- Cs$_3$VO(CO$_3$)(O$_2$)$_2$ (space group Cm), mobile electrons: r2SCAN + SOC (remark: The electrons are so heavy that they may hop rather than move in bands, which the calculation assumes) S at carrier concentration 1e+18 cm⁻³ and T = 900 K -763 μV K⁻¹, S at carrier concentration 1e+19 cm⁻³ and T = 900 K -565 μV K⁻¹, S at carrier concentration 1e+20 cm⁻³ and T = 900 K -366 μV K⁻¹, S at carrier concentration 1e+21 cm⁻³ and T = 900 K -160 μV K⁻¹
- ordered CuGa$_{0.5}$Al$_{0.5}$S$_2$ (space group I$\bar{4}$), mobile electrons: HSE06 + SOC S at carrier concentration 1e+18 cm⁻³ and T = 900 K -459 μV K⁻¹, S at carrier concentration 1e+19 cm⁻³ and T = 900 K -267 μV K⁻¹, S at carrier concentration 1e+20 cm⁻³ and T = 900 K -119 μV K⁻¹